DFT results

When a surface Ge atom (bonded to H and 2 Ge, and to Cl of the adsorbate; level with the adsorbate-free surface's top heavy atom; one of 2 alike) beside reacted Cl2 (split into 2 × Cl (on Ge)) on H-terminated Ge(100)-(2×1) (one H per dimer atom) (θ = 0.78 nm⁻²) is calculated with HSE06 ΔSCF on r2SCAN+rVV10 geometries (remark: a 3p hole stands in for the 3d one; other products may be lower), the binding energy Eb of the germanium 3d5/2 level with respect to the vacuum level of the surface without adsorbates (calibrated to one measured line) is 34.45 eV and the binding energy offset of the germanium 3d5/2 photoemission peak from the substrate's own peak is 0.75 eV.